First-principles data

Calculations on a (101̄0)-oriented slab of SrPt₂CuSi₂ (about 11 Å thick (on the ordered crystal's own axes), with Pd for the outermost Pt) with SG4 (remark: doubtful) yield an average DOS within approximately ±0.2 eV of the Fermi level of 0.360 states/eV per atom.
With PBEsol, we obtain for Sn₃Ge₄C [No. 156] an average DOS within approximately ±0.2 eV of the Fermi level of 0.132 states/eV per atom.
With MS-B86bl, we obtain for the V_N[0] defect (site 2 of 3) in AlB₃N₃As [No. 6] (32-atom cell) an average DOS within approximately ±0.4 eV of the Fermi level of 0.091 states/eV per atom.
With HSE06, we obtain for HfFeNiSi₂ (100) [No. 119] (7.4 Å film) (remark: doubtful) a work function Φ of 4.50 eV.
Calculations on KScSe₂ (112̄0) [No. 164] (13.7 Å film) with PBEsol yield a valence band maximum below the vacuum level of 4.40 eV.
With r2SCAN+SOC, we obtain for the Ti_Nb defect (next to 4 Nb and 8 Pt) in Nb₄RhPt₃ [No. 123] (1 in 16) an average DOS within approximately ±0.4 eV of the Fermi level of 0.666 states/eV per atom.
Calculations on Cd₂HgTe₃ (010) [No. 44] (6.9 Å film) with LDA yield a valence band maximum below the vacuum level of 5.19 eV.
Calculations on the (010) surface of PbS2 [Pnnm] (10.5 Å film) with HSE06 yield a computed direct band gap of 1.409 eV.
With HSE03, we obtain for TiRu₃O₈ [No. 10] an average DOS within approximately ±0.4 eV of the Fermi level of 0.270 states/eV per atom.
With GW (G0W0 from r2SCAN), we obtain for MgHg₂Se₃ [No. 44] a computed direct band gap of 0.918 eV.
With HSE06, we obtain for the V_P[0] defect in Cs₂NiP₂S₆ [No. 14] (44-atom cell) a computed largest gap near E_F of 1.935 eV, a computed E_LUMO − E_HOMO of 1.935 eV and a maximum site-projected spin moment of 1.585 μB.
With r2SCAN+rVV10, we obtain for Mn₂FePtNiPd₇ [No. 8] (remark: doubtful: it includes the strain energy of another functional's geometry) an excess enthalpy over a mechanical mixture of Cm Mn₂FePtNi₈ and Cm Mn₂FePtPd₈ of 11.75 meV per atom.
With r2SCAN, we obtain for Ca₈PtIn₂ (001) [No. 12] (20.2 Å film) a specific surface energy of 0.75 J/m2.
With r2SCAN, we obtain for the (11-20) surface of HgBi2 [P-3m1] (9.0 Å film) a valence band maximum below the vacuum level of 4.38 eV.
With r2SCAN, we obtain for the As_Sb defect (13-fold site) in Ti₂Fe₃Sb₂ [No. 160] (1 in 8) a substitutional energy of -0.43 eV.
Calculations on the Br_O defect (site 5 of 5) in BaIrO₃ [No. 15] (1 in 18) with r2SCAN yield an average DOS within approximately ±0.4 eV of the Fermi level of 0.548 states/eV per atom.